Crystal, Space group, Method, Width of the photon-energy range with hyperbolic dispersion [eV], Mean interband ε″ (800–2500 nm)
hcp elemental cadmium, -, r2SCAN meta-GGA, 0.00, 27
NbV₂Mo₃, "P4/mmm, No. 123", r2SCAN meta-GGA, 0.00, 39